Calculated properties

According to r2SCAN+U, Na2InUBr8 (P2/m) has a U magnetic moment of 2.76 Bohr magnetons.
According to DFT-r2SCAN, Mn3Sn2Ge (P6/mmm) has a Mn magnetic moment of 2.76 Bohr magnetons, a Sn magnetic moment of -0.12 Bohr magnetons and a Ge magnetic moment of -0.27 Bohr magnetons.
According to r2SCAN+U, the sodium indium plutonium bromide NaIn2PuBr6 (R3, rhombohedral) has a Pu magnetic moment of 4.80 Bohr magnetons.
At the DFT-r2SCAN level, the Sr-La-Mg compound Sr3LaMg4 (P4/mmm, tetragonal) shows a La magnetic moment of 0.17 Bohr magnetons.
According to DFT-r2SCAN, the Mg-Mn-Pd compound Mg3MnPd12 (P4/mmm, tetragonal) has a Mn magnetic moment of 4.17 Bohr magnetons.
According to DFT-r2SCAN, the V-Ni-Ru-Pt compound VNiRuPt (Pmmm, orthorhombic) has a V magnetic moment of -0.94 Bohr magnetons, a Ni magnetic moment of 0.70 Bohr magnetons, a Ru magnetic moment of 0.85 Bohr magnetons and a Pt magnetic moment of 0.19 Bohr magnetons.
According to r2SCAN+rVV10, C14H12CoF2O6 (P21/c, monoclinic) has a Co magnetic moment of 2.58 Bohr magnetons.
At the DFT-r2SCAN level, the Co-Ni-Pt compound Co6NiPt5 (Immm, orthorhombic) shows a Ni magnetic moment of 0.86 Bohr magnetons.
At the DFT-r2SCAN level, the Ti-Nb-Fe compound Ti3NbFe (C2/m, monoclinic) shows a Fe magnetic moment of -1.22 Bohr magnetons.
According to DFT-r2SCAN, Zr4Fe3Al16 (P4/mmm) has a Zr magnetic moment of 0.00 Bohr magnetons.
At the DFT-r2SCAN level, the Ni-Pt-Ga compound Ni2Pt8Ga (C2/m, monoclinic) shows a Ni magnetic moment of 1.05 Bohr magnetons.
According to r2SCAN+rVV10, the Y-Zn-Bi compound Y5ZnBi2 (Pnma, orthorhombic) has a Zn magnetic moment of -0.05 Bohr magnetons.
According to DFT-r2SCAN, NaLi3Rh2O6 (C2/m) has a Rh magnetic moment of 0.52 Bohr magnetons.
At the r2SCAN+rVV10 level, the thallium americium sulfide Tl3AmS3 (P21/m, monoclinic) shows an Am magnetic moment of 5.86 Bohr magnetons.
According to DFT-r2SCAN, the Y-Cr-Fe compound YCrFe11 (Imm2, orthorhombic) has an Y magnetic moment of -0.36 Bohr magnetons and a Cr magnetic moment of -2.97 Bohr magnetons.
According to r2SCAN+U, the nickel cobalt chromium oxide NiCoCrO4 (P41, tetragonal) has a Ni magnetic moment of -1.64 Bohr magnetons, a Co magnetic moment of 0.04 Bohr magnetons and a Cr magnetic moment of 2.41 Bohr magnetons.
At the DFT-r2SCAN level, the V-Co-Ga compound VCo6Ga (P4/mmm, tetragonal) shows a V magnetic moment of -1.40 Bohr magnetons and a Ga magnetic moment of -0.05 Bohr magnetons.
At the r2SCAN+rVV10 level, the rubidium iron chromium telluride RbFeCrTe3 (P21/m, monoclinic) shows a Fe magnetic moment of 3.26 Bohr magnetons and a Cr magnetic moment of -3.12 Bohr magnetons.
At the DFT-r2SCAN level, the Hf-Mn-Au compound HfMnAu4 (P4/mmm, tetragonal) shows a Hf magnetic moment of -0.05 Bohr magnetons and a Mn magnetic moment of 4.26 Bohr magnetons.
According to r2SCAN+U, Cr3NiP6Te2O24 (P1, triclinic) has a Ni magnetic moment of -1.68 Bohr magnetons.
According to r2SCAN+U+rVV10, the sodium molybdenum bromide Na2MoBr6 (R-3, rhombohedral) has a Mo magnetic moment of 1.65 Bohr magnetons.
At the r2SCAN+U level, the strontium iron platinum oxide Sr3Fe2PtO9 (P-3m1, trigonal) shows a Fe magnetic moment of 3.69 Bohr magnetons and a Pt magnetic moment of 0.43 Bohr magnetons.
At the DFT-r2SCAN level, NiAs-type CoSe (P63/mmc) shows a Co magnetic moment of 1.53 Bohr magnetons and a Se magnetic moment of -0.10 Bohr magnetons.
At the DFT-r2SCAN level, the Fe-Co compound FeCo3 (Imma, orthorhombic) shows a Fe magnetic moment of 3.02 Bohr magnetons.
At the DFT-r2SCAN level, the La-Sc-Zn compound La6ScZn2 (C2/m, monoclinic) shows a Sc magnetic moment of 0.13 Bohr magnetons.
At the DFT-r2SCAN level, the barium strontium silicide Ba2Sr3Si4 (P21/c, monoclinic) shows a Ba magnetic moment of 0.05 Bohr magnetons.
At the r2SCAN+rVV10 level, the zirconium vanadium sulfide Zr3VS8 (R-3m, rhombohedral) shows a V magnetic moment of 1.01 Bohr magnetons.
According to r2SCAN+rVV10, PaNCl (Pmmn) has a Pa magnetic moment of 0.67 Bohr magnetons and a N magnetic moment of -0.04 Bohr magnetons.
According to DFT-r2SCAN, Ta2Fe3Pt4 (C2/m) has a Ta magnetic moment of -0.30 Bohr magnetons.
According to DFT-r2SCAN, BaNiAs (P63/mmc) has a Ni magnetic moment of 0.15 Bohr magnetons.
According to r2SCAN+U, LiTlPuCl5 (C2/c) has a Pu magnetic moment of 4.72 Bohr magnetons.
At the r2SCAN+U level, V3W2O12 (Pbcn) shows a W magnetic moment of 0.34 Bohr magnetons.